Calculated properties

hydroxylated α-Al2O3(0001), with 15.3 bridging OH per nm², reaction O-TaCl4* + H2O → O-TaCl3(OH)* + HCl (co-reactant's ligand exchange; following O-H* + TaCl5 → O-TaCl4* + HCl; the grafted Ta is bonded to one O and two OH of the surface), 1.37 nm² cell; r2SCAN+rVV10; TS bond length of the new H-Cl bond: 1.86 Å; TS bond length of the new Ta-O bond: 2.22 Å; saddle-point distance R(O···H) of the bond broken in the reaction: 1.02 Å; saddle-point distance R(Ta···Cl) of the bond broken in the reaction: 3.38 Å
cassiterite (tin dioxide), substitutional zinc on the tin site, charge +1, spin 3/2, about Cs symmetry, nucleus: Sn with 6 O at 2.01 to 2.15 Å, 2.15 Å from the atom with the most spin, mean of 2 alike; DD-PBE0 on HSE06 geometries (remark: a lower, rearranged state exists); net spin within the atom's Voronoi cell: -0.006 electrons
Ga-Zn-O in the amorphous phase (Ga:Zn at. ratio 5:1), Zn atom (bonded to 5 O; 3.86 Å from the defect) at an O vacancy holding one H (charge +1; as H on metal; the missing O was bonded to 3 Ga; nearest metals Ga at 1.7 Å, Ga at 2.7 Å, Ga at 2.8 Å, Ga at 3.1 Å and Ga at 3.4 Å); HSE06 on r2SCAN geometries (remark: such values missed their lab check; a learned potential made the glass); zinc-67 quadrupolar coupling C_Q: -11.3 MHz
SiO2 on Si0.75Ge0.25(001) pseudomorphic to Si, Si dangling bond (backed by two Si and one Ge, a centre of the Pb family) with added S near the interface, depth in Si0.75Ge0.25 = 0.9 Å, relative to interface 1; r2SCAN meta-GGA (remark: one site in one model; one charge is only metastable; a lower structure may be missing; the same calculation in HSE06 missed its lab check); 0/-1 CTL relative to the Si0.75Ge0.25 VBM: -0.07 eV
ordered Mg0.5Zn0.5O in #26, substitutional yttrium on the zinc site, ordered alloy, chemical potentials referenced to the elemental phases; rev-vdW-DF2 with HSE06 band edges (remark: not checked against measurements); defect formation energy E^f for a mid-gap Fermi level: -4.51 eV; favored charge state for the Fermi level at the gap center: 1 e
an extra F atom in amorphous W36Si14N50, in one cell, at the highest saddle of the easiest endless path, with nearby atoms W 2.11, N 2.20, N 2.25, W 2.29, N 2.30, W 2.48 Å away, without zero-point energy; r2SCAN meta-GGA (remark: not checked against measurements; an unconverged hop may be higher; for H in metallic glasses such barriers are mostly above the measured ones; a learned potential made the glass); activation energy of permeability (per atom, from F2 gas): -0.53 eV
In-Zn-O in the amorphous phase (In:Zn at. ratio 1:1), Zn atom (bonded to 4 O; 3.62 Å from the defect) at an O vacancy holding two H (charge +2; as one H on metal and a hydroxyl; the missing O was bonded to 3 In and 1 Zn; nearest metals Zn at 1.8 Å, In at 2.2 Å, In at 2.3 Å, In at 2.8 Å and In at 3.0 Å); r2SCAN meta-GGA (remark: such values missed their lab check; a learned potential made the glass); zinc-67 quadrupolar coupling C_Q: 38.4 MHz; asymmetry η_Q of the quadrupole coupling tensor: 0.62
zinc-blende GaAs in F-43m, Zn on Ga's site next to a vacancy of As, charge +2, atom: Ga with 3 As at 2.39 to 2.40 Å, 3.0 Å from the defect; PBEsol ΔSCF on r2SCAN geometries (remark: such values missed their lab check, which had only other elements; one k-point can split like atoms by about 0.3 eV; less sure, as charge may have moved towards the hole); Ga 2p core-level shift (CLS) referenced to the ideal bulk crystal: 0.93 eV